First-principles data

According to r²SCAN+SOC, K2CdGeBr6 in R3 has a spin-splitting energy ΔE (VB) of 0.00 meV and a SOC-induced conduction-band spin splitting of 0.00 meV. At the r²SCAN+SOC level, LaS2Br2 in C2/m shows a spin-splitting energy ΔE (VB) of 0.00 meV, a spin-splitting parameter α of the valence band of 0.00 eV Å, a SOC-induced conduction-band spin splitting of 0.00 meV and a coefficient α of the linear-in-k spin splitting in the conduction band of 0.00 eV Å.